First-principles data

## silanol-terminated SiO2 (α-cristobalite, (101) face) with 4.9 single ≡Si–OH sites per nm², C atom (in C2H5Al; bonded to 3 H and Al) of the adsorbed product of the step O-AlMe2* + H → O-AlMe(CH2)* + H2 (earlier: AlMe3 monomer binds at O-H and loses Me as CH4), coverage 0.61 per nm²
r²SCAN+rVV10 results
remark: the product may have lower forms
shortest C–H bond length: 1.09 Å
d_max(C–H): 1.10 Å
r(C-Al): 1.96 Å
z − z(top heavy atom of the adsorbate-free surface): 1.9 Å